[r²SCAN] zinc-blende GaP [F-43m], Mo on Ga's site, in its lowest form at each charge (remark: not checked against measurements): transition level ε(0/-1) measured from the VBM = 1.14 eV, pressure derivative of the (0/-1) level position above the valence-band maximum = -9 meV/GPa, d(E_C − E_T)/dp, 0/-1 level = -11 meV/GPa
[PBEsol] zinc blende Al0.75Sc0.25N with Be on 2.08% of the cation sites and O on 2.08% of the anion sites, stress-free, one quasi-random Al35Sc12BeN47O cell (remark: not checked against measurements): E − E_wz = 93.9 meV per formula unit
[HSE06 ΔSCF on r²SCAN+rVV10 geometries] hydroxylated bixbyite In2O3(111), with 3.4 bridging OH per nm², surface O atom (bonded to 3 In, and to In of the adsorbate; 0.4 Å below the adsorbate-free surface's top heavy atom) beside the adsorbed product of the step O-InMe2* + H2O2 → O-InMe(OMe)* + H2O (earlier: InMe3 binds at O-H and loses Me as CH4), coverage 0.56 per nm² (remark: its lab check passed, but had no case like this; the product may have lower forms): O 1s BE (vs. E_vac of the adsorbate-free surface, one-point calibration to experiment) = 534.18 eV, O 1s relative binding energy (substrate line set to zero) = 0.36 eV
[HSE06] HfO2-on-SiO2 dielectric stack on the (110) surface of silicon, Hf atom (bonded to 1 H at 1.84 Å and 5 O at 1.92 to 2.30 Å; bonded to the added H; 2.0 Å into the amorphous HfO2 from the SiO2/HfO2 interface nearest the channel's lower face) at interstitial H (charge -1; 0.3 Å into the amorphous HfO2 from the SiO2/HfO2 interface nearest the channel's lower face) in a stack (remark: one small model of the interface): IAO atomic charge of hafnium in the electronic ground state = 1.41 e
[r²SCAN-D4//ωB97X-D3(BJ)] the reactant complex of the gas-phase ligand exchange ZrH2Cl2 + BH3 → ZrH3Cl + BH2Cl, singlet (remark: not checked against measurements): enthalpy relative to the separated reactants at 298 K = -246.5 kJ/mol
[r²SCAN] CuAu-I ordered InGaAs2 [P-4m2], Si on In's site next to Zn on Ga's site, In and Ga in alternate (001) planes (the real alloy is mostly random), charge 0, C1 symmetry, local vibrational mode: the 2nd highest of 3: ν_harm = 349 cm⁻¹, harmonic wavenumber for a supercell of 64 lattice sites with single-k-point sampling = 352 cm⁻¹, harmonic frequency with the defect's ²⁸Si replaced by ³⁰Si = 339 cm⁻¹
[r²SCAN + one-dimensional multiphonon theory with HSE06 coupling] diamond (carbon), pair made of arsenic on a lattice site and a lattice vacancy, spin state with total moment 1 μB for defect charge 0 and 0 μB for defect charge -1 (remark: from an extrapolated curve; other routes probably dominate; such values missed their lab check badly, and real capture can be far faster): direct multiphonon hole capture cross-section at room temperature, charge state -1 = 2.9e-22 cm²
[LAK ΔSCF on r²SCAN geometries] amorphous ternary oxide containing indium and gallium in a mole ratio of 2 to 1, O atom (of a hydroxyl; neighbours Ga at 1.99 Å (which has 5 O), Ga at 2.01 Å (6 O), In at 2.31 Å (6 O); H at 1.022 Å; 1.02 Å from the defect) at interstitial H (charge +1; as a hydroxyl; nearest metals Ga at 2.4 Å, Ga at 2.4 Å, Ga at 2.4 Å, In at 2.8 Å and In at 2.9 Å) (remark: a learned potential made the glass; without the cell's charged background, about 0.2 eV higher per unit of positive charge): core-electron binding energy shift ΔCEBE of O 1s from the O mean in the defect-free film = 1.40 eV
[HSE06] Ge dangling bond backed by Si_2Ge, with added F, in the interface region of SiO2 on a strain-relaxed Si0.5Ge0.5(001) substrate, 0.5 angstroms inside the Si0.5Ge0.5 from interface 2 (remark: one site in one model; one charge is only metastable; a lower structure may be missing; this method missed its lab check): E(+2/0) − E_V, with E_V of Si0.5Ge0.5 = -1.28 eV
[LDA + Kubo-Greenwood on PBEsol geometries] scandium trialuminide [Pm-3m], random substitution of aluminum by sulfur, 2.9 defects per 100 lattice sites, i.e. 4% of the Al sublattice, static lattice, directionally averaged: residual resistivity ρ_0 = 39.4 micro-ohm cm, residual resistivity per unit defect concentration = 14 μΩ cm per % of sites
[HSE06] ordered AlSb0.5As0.5 [P-4m2], lithium-on-aluminum substitution, atomically ordered alloy (remark: spin-orbit coupling matters here, and is left out; may be too deep): transition level ε(0/-1) measured from the VBM = 0.40 eV, transition level ε(0/-1) measured down from the CBM = 0.94 eV, transition level ε(-1/-2) measured from the VBM = 0.71 eV, transition level ε(-1/-2) measured down from the CBM = 0.63 eV
[HSE06 on r²SCAN geometries] amorphous ternary oxide containing indium and gallium in a mole ratio of 1 to 1, In atom (neighbours O at 2.05, 2.06, 2.08, 2.21 and 2.35 Å; nearest metal In at 3.01 Å; 2.61 Å from the defect) at interstitial H (charge +1; as a hydroxyl; nearest metals In at 2.6 Å, In at 2.6 Å, In at 3.0 Å, In at 3.4 Å and In at 3.4 Å) (remark: such values missed their lab check, which had only other elements; a learned potential made the glass): C_Q (e²qQ/h) of ¹¹⁵In = 320 MHz, electric field gradient asymmetry parameter = 0.61
[PBEsol] hydroxylated α-Al2O3(0001) surface with 15.3 bridging OH groups per nm², band of the bend of OH bonded to two Al (mixed with the rock of CH3 bonded to Si; the 3rd highest in wavenumber of 3 such; 5 modes per cell) at the reacting site before the step O-SiMe3* + Al2Me6 → O-Al2Me5* + SiMe4 (earlier: SiMe3(NMe2) binds at O-H and loses NMe2 as HNMe2), 1.4 nm² per periodic cell (remark: not checked against measurements; rough, from few k-points): IR intensity per cell summed over both in-plane directions = 740 km/mol
[r²SCAN+rVV10] otherwise hydrogen-covered silicon (110) face, band of the Si-H stretch of SiH bonded to Ge and two Si (one mode per cell) beside the reacting site before the step BH3(g) → BH2* + H* (at two bonded surface atoms (bare Ge and bare Ge)), 1.3 nm² per periodic cell: avg. bond length (stretching bonds) = 1.497 angstrom, Cartesian harmonic force constant k coupling the two atoms along their bond = 15.6 eV/Å²
[r²SCAN] Ta,N-codoped t-Hf0.5Zr0.5O2 (P42/nmc) with 12.5% Ta on the cation sublattice and 6.25% N on the anion sublattice, stress-free, Hf14Zr14Ta4O60N4 SQS supercell, one configuration (remark: not checked against measurements; the tetragonal cell is distorted, and is tetragonal only on average): shortest pseudocubic lattice parameter = 5.073 angstrom, second-longest pseudocubic lattice parameter = 5.077 angstrom, largest of the three pseudocubic cell lengths = 5.238 angstrom
[r²SCAN] wurtzite GaN co-doped with Zn (8.33% of cation sites) and Si (8.33% of cation sites), uniform switching path through layered-hexagonal, (0001) film, ε_biax = -2%, one quasirandom Ga40Zn4Si4N48 cell (remark: the same calculation in r2SCAN+rVV10 missed its lab check; real films switch at far lower fields): E_c (intrinsic, max. path slope, forward) = 51.3 MV/cm, ideal coercive field from the steepest point of the switching energy profile, backward = 53.5 MV/cm
[HSE06 (partly with r²SCAN force constants) + T-matrix and Boltzmann transport] 4H-SiC [P63mc], Ba on C's site, 4H polytype, hexagonal (h) C site, charge +2, 2 unpaired electrons, no free-carrier scattering, 1e20 defects/cm³, averaged over directions (remark: the same calculation in r2SCAN missed its lab check on dopants that give free carriers; leaves out scattering by the defect's spin or reorientation; from a small supercell, whose images affect the defect strongly): LTC at room temperature with the defect modelled solely by its mass difference ΔM = 154 W/(m·K)
[DLPNO-CCSD(T)/CBS//B3LYP-D4 plus ωB97M-V/SMD solvation] the aqueous cleavage of the Si-O bond of Si(CH3)(OH)2-OSiH3 (a cluster model of a low-k organosilicate) by acid hydrolysis with H3O⁺, no further explicit waters, etchant at 1 mol/L, associative path (remark: this method missed its lab check; with so few waters the barrier may be far off): Δ‡G at 25 °C (greatest increase from the reactants or any preceding local minimum) = 70.9 kJ/mol, log₁₀(k_TST/s⁻¹) per bond (25 °C, [etchant] = 1 M) = 0.4
[HSE06] beta-Ga2O3 [C2/m], interstitial O, net spin 0 μB at charge 0 and 1 μB at charge -1, in a metastable form at charge 0 (remark: one charge is never the lowest (negative U); one vibration describes it poorly; such values missed their lab check): Huang–Rhys S of the final charge state 0 after a vertical transition at the geometry of charge state -1 = 79, ħω_eff, charge state q = 0, along the 0/-1 configuration coordinate = 33 meV, ħω_eff, charge state q = -1, along the 0/-1 configuration coordinate = 34 meV
[PBEsol ΔSCF on r²SCAN+rVV10 geometries] bare AlN(10-10), C atom (bonded to 3 H and C; C-C 1.52 Å) of intact adsorbed SiH3(NiPr2), coverage 1.08 per nm² (remark: not checked against measurements; at best metastable, as a reacted form is lower): C 1s binding energy minus that of C bonded to 3 H and C in gaseous SiH3(NiPr2) = -0.28 eV
[r²SCAN+rVV10] bare NiSi(010), in the setting Pnma, whose b is the shortest axis, C atom (bonded to 3 H and Al) of intact adsorbed AlMeCl2, coverage 0.89 per nm² (remark: the thin slab distorts; the surface is metastable, as it has a lower form; at best metastable, as a reacted form is lower): r(C-H) = 1.09 angstrom, r(C-Al) = 1.94 angstrom, height h above the top non-H atom of the adsorbate-free slab = 4.1 angstrom
[ωB97X-D3(BJ)] the gas-phase ligand exchange MoH(O)2Cl + SiH4 → MoH2(O)2 + SiH3Cl: length of the reacting Mo–Cl bond in the first reactant = 2.24 angstrom, Mayer bond order of the first reactant's reacting molybdenum–chlorine bond = 1.00, Hirshfeld charge of Mo in the first reactant = 0.86 e, internuclear distance of the reacting Si–H bond in the second reactant = 1.48 angstrom, Mayer bond order of the reacting Si-H bond in the second reactant = 0.96, q_Hirshfeld(Si) in reactant 2 = 0.29 e
[RPBE + defect scattering theory] aluminum [Fm-3m], pair made of a nitrogen interstitial and a lattice vacancy: residual resistivity per atomic percent in the dilute limit = 4.81 μΩ cm per at.%
[LDA] monoclinic (P21/c) Hf0.5Zr0.5O2 with Ba on 6.25% of the cation sites and compensating vacancies on 3.12% of the O sites, clamped to the polar phase's (001) plane at 0% biaxial strain, in its own lowest orientation, one quasi-random Hf15Zr15Ba2O62 cell (remark: not checked against measurements): total energy difference with respect to the Pca2_1 ferroelectric film = -13.7 meV per formula unit
[rev-vdW-DF2] the reaction H2* → 2 H* on Al-terminated Al3Ta(110) precovered with 21.5 H per nm², 1.4 nm² cell (remark: the barrier may be too high, as the path starts above the reactants' lowest state; the layer rearranges into a higher form than its reference, and a lower one may exist; the layer is metastable): stretched H–H distance of the dissociating bond in the transition state = 1.06 angstrom, magnitude of the TS imaginary frequency with the slab atoms held fixed = 1063 cm⁻¹, net QTAIM charge on the adsorbate in the transition state = -0.71 e, zero-point energy contribution to the forward activation barrier = -0.01 eV
[rev-vdW-DF2] bare WC(0001), ending in W, ordered monolayer of the phosphonic acid C18H39O3P (R-PO(OH)2 → RPO3H* + ½ H2, R = octadecyl), 3.42 molecules per nm², 1 per cell (remark: this kind of calculation missed its lab check): film thickness from the topmost atom of the uncoated substrate to the topmost atom of the monolayer, ignoring hydrogen = 17.3 angstrom
[rev-vdW-DF2 on r²SCAN+rVV10 geometries] hydrogenated a-Si containing 10 atomic percent hydrogen (represented by H12Si108), one Kr atom, lowest-energy interstitial site of one cell, centre 2.83 Å from the nearest pristine host atom, shortest contact with the host Kr···Si 3.01 Å (remark: not checked against measurements; a learned potential made the glass): dissolution energy (referenced to the free gas, negative if favorable) = 0.77 eV
[r²SCAN] hexagonal La2O3 [P-3m1], C on La's site, net spin 1 μB at charge -4 and 0 μB at charge -5 (remark: the same atoms are lower as another defect; an unsure charge correction; such barriers missed their lab check, and real ones can be far lower): classical electron trapping barrier from configuration-coordinate potential energy curves, defect charge -4 before capture = 0.03 eV, Marcus barrier height for electron trapping at the defect with charge -4 = 0.03 eV
[r²SCAN] amorphous In-Ga-Zn-O (In:Ga:Zn = 2:3:1), Ga atom (bonded to 4 O at 1.82 to 1.94 Å), sample 6, generated by quenching, no defect introduced (remark: such values missed their lab check; a learned potential made the glass): quadrupole interaction constant C_Q of the ⁷¹Ga nucleus = 21.2 MHz, electric field gradient asymmetry parameter = 0.45
[r²SCAN] amorphous In-Zn oxide (In:Zn = 2:1), O atom (bonded to 1 In and 3 Zn; 3.18 Å from the defect) at interstitial H (charge -1; as a hydroxyl; nearest metals Zn at 2.3 Å, In at 2.5 Å, In at 2.7 Å, In at 2.8 Å and In at 2.9 Å) (remark: such values missed their lab check; a learned potential made the glass; it may ionize in a larger cell; metals trap two of the electrons, and in HSE06 such forms are almost never as stable as charge +1): ¹⁷O C_Q = -2.40 MHz, electric field gradient asymmetry parameter = 0.85
[HSE06 on r²SCAN geometries] amorphous In-Ga-Zn-O (In:Ga:Zn = 2:1:3), O atom (bonded to 1 In, 1 Ga and 2 Zn; to 2 In, 1 Ga and 2 Zn without the defect; 2.93 Å from the defect) at an O vacancy (charge 0; the missing O was bonded to 2 In and 1 Zn; nearest metals Zn at 1.3 Å, In at 2.1 Å, In at 2.2 Å, Ga at 2.9 Å and Ga at 3.0 Å) (remark: such values missed their lab check; a learned potential made the glass): ¹⁷O C_Q = 4.72 MHz
[PBE0-D3(BJ)//ωB97X-D3(BJ)] the gas-phase dissociative ionization e⁻ + Al(OH)(Me-amd)2 → Al(OH)(Me-amd)⁺ + Me-amd + 2 e⁻, Me-amd: N,N'-dimethylacetamidinato (remark: not checked against measurements): thermodynamic energy threshold E_thr at 0 K = 9.80 eV